First-principles data

r2SCAN+rVV10 on rev-vdW-DF2 geometries gives an ordered monolayer of the phosphonic acid C12H27O3P (R-PO(OH)2 → RPO3* + H2, R = dodecyl) on bare W(110) (remark: this kind of calculation missed its lab check) a surface coverage that minimizes the energy per molecule (out of 3.54, 4.04 and 4.72) of 4.72 molecules/nm².
LAK on r2SCAN geometries predicts that a Ga atom (neighbours O at 1.82, 1.84, 1.86 and 1.87 Å; nearest metal Zn at 2.98 Å; 1.94 Å from the defect) at an O vacancy (charge +2; the missing O was bonded to 1 In and 2 Ga; nearest metals Ga at 1.9 Å, Ga at 2.2 Å, In at 2.3 Å, Zn at 2.8 Å and Zn at 2.9 Å) in amorphous InGaZnO4 (remark: such values missed their lab check; a learned potential made the glass; the sign means little, as η is near 1) has a nuclear quadrupole coupling constant C_Q of ⁷¹Ga of 10.4 MHz and an EFG asymmetry parameter η of 0.96.
r2SCAN on r2SCAN+rVV10 geometries predicts that intact adsorbed BF3 on Ir(111) with a quarter monolayer of O adsorbed at fcc hollows in a (2×2) pattern (coverage 0.98 per nm²) (remark: a bond of the surface opens) has an electron work function (EWF) with adsorbate of 6.72 eV.
RPBE//rev-vdW-DF2 predicts that PF_ads → F_ads + P_ads on the (0001) surface of cobalt has an activation energy from the adsorbed reactant of 0.83 eV.
PBE0-D3(BJ)//ωB97X-D3(BJ) predicts that the gas-phase dissociative ionization e⁻ + AsOI2 → AsOI⁺ + I + 2 e⁻ (remark: not checked against measurements) has a thermochemical reaction threshold ΔE(0 K) of 10.21 eV.
HSE06 on r2SCAN+rVV10 geometries predicts that Sc-doped wurtzite AlN with Sc on 8.33% of cation sites ((0001) film at 0% biaxial strain, one quasi-random Al44Sc4N48 cell, uniform polarization reversal through the layered hexagonal structure) (remark: not checked against measurements) has a polarisation switching barrier of 375.9 meV per formula unit.
r2SCAN+rVV10 predicts that an O atom (in C10H25HfN2O; bonded to C and Hf; accepting an H bond from O) of the adsorbed product of the step O-Hf(NEtMe)3* + tBuOH → O-Hf(NEtMe)2(OtBu)* + HNEtMe (earlier: Hf(NEtMe)4 binds at O-H and loses NEtMe as HNEtMe) on SiO2(101) (α-cristobalite, single SiOH: 4.9 nm⁻²) (coverage 0.61 per nm²) (remark: the product may have lower forms) has a bonded O–C distance of 1.44 Å, a bonded O–Hf distance of 2.00 Å, a hydrogen-bond distance to the H of the donor O–H group of 1.68 Å and a height above the topmost non-hydrogen atom of the adsorbate-free surface of 1.4 Å.
binary-encounter-Bethe (BEB) theory on Hartree-Fock orbitals with an ωB97M-V threshold gives gaseous c-C5HF7 (name: 1,3,3,4,4,5,5-heptafluorocyclopentene) a peak value of the total electron ionisation cross-section Q_ion of 13.2 Å².
DD-RSH-CAM predicts that interstitial Ti in h-BN (P63/mmc) (remark: a lower state may be missing; this method missed its lab check on levels) has a ZPL (e⁻ capture at q = +2) of 4.19 eV, a relaxation energy E_rel (electron capture, initial charge +2) of 0.38 eV, a mean phonon energy ħω for electron capture at q = +2 of 127 meV, a lower bound to the Huang-Rhys S factor for electron capture at a centre in charge state +2 of 3.0, a classical CC-diagram barrier to nonradiative electron trapping by a defect of charge +2 of 9.49 eV and an emission peak energy for radiative electron capture in charge state +2 of 3.80 eV.
r2SCAN + Boltzmann transport with a constant relaxation time gives In2CuCa (Cmcm) (r2SCAN structure, axes a < c < b) (remark: this method missed its lab check on Hall coefficients for a constant mean free path) an initial slope dρ_H/dB of the ordinary Hall resistivity for B ∥ a at 295 K (negative if electron-like) of -2.08 ×10⁻¹⁰ m³/C, a weak-field ordinary Hall coefficient at 295 K with the magnetic field along the b axis of 5.13 ×10⁻¹⁰ m³/C, a 295 K low-field ordinary Hall coefficient (B along c, electrons negative, holes positive) of 4.37 ×10⁻¹⁰ m³/C and a low-field ordinary Hall constant at 295 K, averaged over field directions (positive if hole-like) of 2.47 ×10⁻¹⁰ m³/C.
RPBE gives an unsaturated As bond with As, Ga and In back-bonds, one each, near the interface of Al2O3 on As-terminated In0.5Ga0.5As(001) (1.4 Å into the In0.5Ga0.5As from interface 2, the lower As-terminated (001) face of In0.5Ga0.5As against Al2O3, total charge 0, reaction: As• + H2 → As-H + H) (remark: one path at one site in one model; a route with other bond changes is lower; the released atom ends up bonded, not free; the end was held apart, and is no minimum; a doubtful saddle; no saddle lies above both ends; not checked against measurements) an Ea,rev of 0.00 eV.
HSE gives H interstitial defect in the vicinity of the nitrided SiO2/4H-SiC{0001} polar-face interface (1.5 Å into the amorphous SiO2 from interface 1, the Si face, (0001), of 4H-SiC against nitrided SiO2, bonded to 1 C at charge +2, bonded to 1 C at charge -1) (remark: one site in one model; includes a wider rearrangement of the stack; this method missed its lab check) an optical transition level for charge 0 → -1 above EV of 4H-SiC of 3.33 eV, an E_rel (q: 0 → -1, after the vertical transition) of 0.55 eV, an optical transition level for charge -1 → 0 above EV of 4H-SiC of 2.03 eV, an E_rel (q: -1 → 0, after the vertical transition) of 0.75 eV and a configuration-coordinate difference ΔQ between the 0 and -1 charge states of 1.6 amu^½ Å.
transition-state theory on r2SCAN+rVV10 predicts that a Cu adatom on a pseudomorphic monolayer of Ir on Cu(111) (remark: not checked against measurements; a lower route may have been missed; probably depends on the cell's size; the program warned about an electronic state; the added element's arrangement is assumed; the prefactor is assumed, and may be tenfold off) has a hopping rate per path in the easiest direction at 25 °C of 1.4e+07 s⁻¹, a hopping rate per path in the easiest direction at 100 °C of 2.3e+08 s⁻¹, a hopping rate per path in the easiest direction at 250 °C of 6.5e+09 s⁻¹ and a hopping rate per path in the easiest direction at 400 °C of 4.4e+10 s⁻¹.
r2SCAN on r2SCAN+rVV10 geometries gives reacted CO (turned into CH2NO (with NH2 from the slab, on Si)) on silicon (100) surface (2×1) whose dimers each carry one hydrogen atom and one NH2 group, with all the groups on the same side of the row (coverage 0.85 per nm²) (remark: other products may be lower) a ΔE_vac relative to the adsorbate-free surface of 0.17 eV.
ωB97M-V//r2SCAN+rVV10 predicts that the reaction O-H* + SnI4 → O-SnI3* + HI (first ligand exchange) on hydroxylated wurtzite ZnO(0001) with 5.6 bridging OH/nm² (1.08 nm² cell) (remark: not checked against measurements; the polar slab has an unscreened field) has a pre-reaction adsorption energy, negative when bound of -3.02 eV, a reaction energy ΔE, separated reactants → separated products of -1.03 eV, an E(adsorbed products) − E(separated reactants), before desorption of -1.03 eV and an energy required to desorb the gaseous product of 0.00 eV.
RPBE//rev-vdW-DF2 gives the reaction Rh(acac)(CO)* → Rh(acac)* + CO* on Rh(211) (acac: acetylacetonate) (remark: this method puts whole depositions too far uphill) a ΔEr (each adsorbed species calculated separately) of -0.18 eV.
PBE0-D3(BJ) on r2SCAN+rVV10 geometries gives one NO molecule in borophosphosilicate glass with three B and two P to 14 Si (modelled as Si28B6P4O75) (remark: not checked against measurements; the glass is a bond-switching model; the search can miss sites where the gas takes an electron or reacts) a median lowest-site insertion energy E_ins (5 cells, free-gas reference, negative = bound) of -0.26 eV.
r2SCAN+rVV10 gives atomic Cl adsorbed on hydroxylated hexagonal La2O3(0001), with 10.0 OH per nm² (coverage 0.83 per nm²) (remark: one of several forms of this termination; the surface is metastable, as it has a lower form) a shortest Cl-La bond length between adsorbate and surface of 3.02 Å and a shortest donor-H-to-acceptor distance in O-H···Cl hydrogen bonds from the surface of 2.30 Å.
r2SCAN+rVV10//rev-vdW-DF2 gives the O-transfer step from adsorbed MoO(CH2CHCH2) to the Mo(110) surface, MoO(CH2CHCH2)* → Mo(CH2CHCH2)* + O* (remark: this method puts whole depositions too far uphill) a ΔEr (each adsorbed species calculated separately) of 0.11 eV.
ωB97X-D3(BJ) predicts that gaseous FeCl2(CO)3⁻ (doublet, anion of: tricarbonyldichloroiron) has a center–ligand internuclear distance R(Fe–Cl) of 2.336 Å, a shortest centre–ligand Fe–C bond distance of 1.774 Å, a maximum centre-to-ligand Fe–C distance of 1.836 Å, a smallest C–Fe–C bond angle of 91 degrees, a ∠(C–Fe–C)_max of 177 degrees and a minimum C-Fe-Cl angle of 89 degrees.
ωB97X-D3(BJ) gives gaseous WH2F3⁻ (singlet, anion of: trifluorodihydridotungsten) (remark: a ground state's spin is unsure) an energy of zero-point vibrations of 0.531 eV, a lowest vibrational frequency in the harmonic approximation of 142 cm⁻¹ and a maximum harmonic wavenumber ν̃_max of 1962 cm⁻¹.
GGA-PBEsol predicts that W cluster with 4 atoms on a free-standing MoS2 single layer containing V_S at one in 16 top S sites (lowest form found, unreacted with the surface) (remark: the same calculation in r2SCAN+rVV10 missed its lab check; each separated part has a vacancy of its own; rests on an intact structure that is metastable against reacting with the surface) has an island binding energy per atom with respect to well-separated adatoms (> 0 if bound) of 0.74 eV, an adatom detachment energy (one atom, final state an isolated adatom) of 1.39 eV and an energy cost of dividing into two surface-bound clusters with 2 and 2 atoms of 1.56 eV.
HSE gives H in an interstitial position (H_i) in hafnium dioxide (Pca21) (charge 0, spin 1/2, about C1 symmetry, nucleus: Hf with 7 O at 2.08 to 2.25 Å and 1 H at 2.54 Å, 2.54 Å from the atom with the most spin) (remark: this charge is never the stable one; the electron may be partly the host's own) a ∫(ρ↑ − ρ↓) dV over the atom's Voronoi cell of 0.184 electrons, a Ns↑ − Ns↓ in the atom's PAW sphere of 0.002 electrons, a spin-up minus spin-down p occupation in the atom's PAW sphere of 0.005 electrons and a Nd↑ − Nd↓ in the atom's PAW sphere of 0.170 electrons.
transition-state theory on r2SCAN+rVV10 predicts that the reaction [C5HF6O2]* + Mo(CO)6 → [C5HF6O2]Mo(CO)5* + CO at a full inhibitor layer of hexafluoroacetylacetone (enol) (bound by Hhfac + OH* → C5HO2F6* + H2O; 2.7 per nm²) on amorphous Al2O3 with 7.2 OH/nm² (1.11 nm² cell, gas at 10 Pa) (remark: not checked against measurements; from a constrained structure, not a true saddle; one patch of a glass that a learned potential made; the slab has a lower form; with estimated vibrations) has an activation energy for reaction out of the adsorbed state from the Arrhenius equation at 250 °C of 1.99 eV, a log10 of the frequency factor for reaction of the adsorbed molecule in s⁻¹ at 250 °C of 12.3, a log10 of the rate constant from the adsorbed state in s⁻¹ at 250 °C of -6.9, a common logarithm of the rate coefficient for the reverse process (per second) at 250 °C of 7.7 and a log10 of the reactive sticking probability at 250 °C of -19.1.
HSE06 on r2SCAN+rVV10 geometries gives AbC AcB-stacked antiparallel bilayer SnS2 (under a vertical pressure of 2 GPa, sites lettered from the bottom, anions in capitals) (remark: not checked against measurements) a valence band maximum at 0.32 of the way from Γ to M relative to the upper vacuum level of -7.356 eV, a share of the VBM partial charge density in layer 1 from the bottom of 56 %, a share of the VBM partial charge density in layer 2 from the bottom of 44 %, an EC(M) − E_vac,top of -5.025 eV, a fraction of the CBM probability density in layer 1 from the bottom of 36 % and a fraction of the CBM probability density in layer 2 from the bottom of 64 %.
rev-vdW-DF2 predicts that the reaction SiH3SiHSiH3* → SiH3SiH* + SiH3* on Si/Ti-terminated C54-TiSi2(131) (axes a < b < c) (remark: not checked against measurements; an adsorbate has partly split) has a ΔEr (each adsorbed species calculated separately) of -0.83 eV.
HSE predicts that an Ag substitutional on Al (Ag_Al) in zinc-blende aluminium arsenide (remark: may be too deep) has a PL band width W(300 K) for electron capture by the -1 state of 0.24 eV.
DD-PBE0 on r2SCAN geometries predicts that Sb_i in a-SiN:H ([H] = 20 at.%) (charge +3, Fermi level at mid-gap, mean over cells' lowest sites) (remark: not checked against measurements; the glass is a bond-switching model; the guest binds to a flaw of the glass in some cells) has a solution energy (atomic Sb reference) of 2.72 eV.
HSE06 (partly with r2SCAN force constants) + T-matrix and Boltzmann transport gives a Li substitutional on Si (Li_Si) in beta-carborundum (neutral, 3 unpaired electrons, 1e20 defects/cm³, 300 K, relaxation-time approximation) (remark: the same calculation in r2SCAN missed its lab check; leaves out scattering by the defect's spin or reorientation; may not be converged in the phonon mesh; the change in the bonds probably reaches beyond the atoms calculated; from a small supercell, whose images affect the defect strongly) a frequency below which phonons carry 50% of the heat of 2.6 THz and a phonon mean-free-path threshold below which 50% of heat conduction occurs of 1500 nm.
PBEsol ΔSCF on HSE06 geometries gives an O atom (bonded to 1 H at 0.98 Å, 1 Ga at 1.93 Å and 1 In at 2.24 Å; bonded to the added H; 6.1 Å into the amorphous In3GaZn2O8 from the interface) at Sn on In's site with added H (charge +2; 4.4 Å into the amorphous In3GaZn2O8 from the interface) in a stack of non-crystalline HfO2 layer over a non-crystalline In3GaZn2O8 underlayer (remark: atoms' shifts narrowly missed their lab check; one small model of the interface) a ΔBE (O 1s, same atom, with defect minus without) of 2.33 eV, an initial-state contribution to the O 1s core-level shift relative to the same atom without the defect of 1.65 eV and a final-state relaxation contribution to the O 1s BE shift vs. the same atom with no defect of 0.68 eV.
HSE gives a vacancy of N in wurtzite AlN (P63mc) (charge -2, spin 1/2, about Cs symmetry, nucleus: Al with 3 N at 1.95 to 1.96 Å, 2.69 Å from the atom with the most spin, mean of 2 alike) (remark: the sign means little, as η is near 1) a ²⁷Al CQ of -6.40 MHz and an EFG asymmetry parameter η of 0.93.
LC-ωPBE-D3(BJ)/SMD//B3LYP-D4 gives the aqueous transformation of the reactants H2O2 and Y(OH)2(OYCl2(H2O))(H2O) into the products YCl2(OOH)(H2O) and Y(OH)3(H2O) (undissociated molecules at 1 mol/L in pure water, no explicit solvent) (remark: checked against only a few measurements) a ΔG_rxn at 25 °C of 34.9 kJ/mol.